First-principles data

[DFT (PBEsol)] HgZnSSe [P3m1], -1% biaxial strain in the (11-20) plane: lattice constant a = 4.005 Å, cell parameter along the c axis = 6.717 Å, theoretical density = 6.637 g/cm^3, mean nearest-neighbor separation = 2.427 Å, minimum distance from S to its nearest neighbors = 2.393 Å, largest S–ligand distance in the first coordination shell = 2.495 Å
[Stillinger-Weber (force field)] ordered ZnSe0.5Te0.5 [R3m]: G_H = 32.72 GPa, E_VRH = 86.14 GPa, elastic tensor component C11 = 133.8 GPa, elastic tensor component C12 = 61.88 GPa, elastic tensor component C13 = 49.17 GPa, elastic tensor component C33 = 118.8 GPa
[PET-OMat-S (machine-learned potential)] Cd6SeS2Te3 [P31m]: formation energy = -0.52 eV per atom
[DFT (PBE)] Cs2HgO2 [I4/mmm], +1% biaxial strain in the (001) plane: E(ε) − E(0) = 0.275 meV atom⁻¹, average of the two in-plane principal stresses (tension taken as positive) = 0.243 GPa
[DFT (PBE)] molybdenum iridium oxide MoIrO6 [P4/mmm], at 10 GPa: volume change = -4.300 %
[DFT-LDA] ordered Hf0.5Zr0.5NiSi2 [Pm], (001) in-plane biaxial strain of +3%, no out-of-plane cell relaxation (remark: doubtful): E(ε) − E(0) = 28.37 meV atom⁻¹
[MACE-MPA-0 (machine-learned potential)] cobalt palladium silicide Co3PdSi4 [R3]: frequency of the lowest Γ-point optical mode (negative values denote imaginary frequencies) = 122.7 cm^-1
[HSE06@PBE] cadmium platinum hydride CdPtH6 [R-3m]: calculated direct band gap = 4.301 eV
[DFT (PBE)] ordered In0.5Ga0.5S, 2D form, uniaxially strained by +1% along a shortest lattice vector: electron affinity (EA) = 4.49 eV
[DFT (PBEsol)] ordered Sc0.5In0.5N [P3m1], -0.75% biaxial strain parallel to (0001) (remark: without LO-TO splitting): highest optical phonon frequency at Γ = 568 cm^-1
[DFT (PBEsol)] ordered InP0.5Sb0.5 [R-3m] (remark: without LO-TO splitting): highest optical phonon frequency at Γ = 184 cm^-1
[PET-OMat-S (machine-learned potential)] rhenium tungsten molybdenum oxide ReWMoO9 [P2/m]: V/N = 15.3 A^3/atom
[PET-OMat-S (machine-learned potential)] ordered Cd0.5Zn0.5S0.5Se0.5 [R3m] (remark: without LO-TO splitting): highest optical phonon frequency at Γ = 261 cm^-1
[RPBE] Mn2Co3Ni3 intermetallic [P-4m2]: DOS within ~0.2 eV of E_F = 1.370 states/eV per atom, electron spin polarization in an energy window around E_F = -0.42 %, largest local magnetic moment (spin contribution) = 2.904 μ_B
[HSE06@PBE] BAlN2 [P3m1]: calculated band gap E_g = 5.30 eV
[MACE-MPA-0 (machine-learned potential)] strontium titanium lead oxide Sr3Ti2PbO9 [P4/mmm]: formation energy = -2.75 eV per atom